With PBE+D3(BJ), we obtain for a neutral Mg vacancy (site 1 of 2) in ordered Mg0.6Zn0.4O [R-3m, #166] (simulation box of 40 atoms) a highest spin moment of any atom of 0.001 μ_B.